When Ba2ZrPbO6 (P4/mmm) is calculated with GLLB-SC, the calculated electronic band gap is 1.47 eV.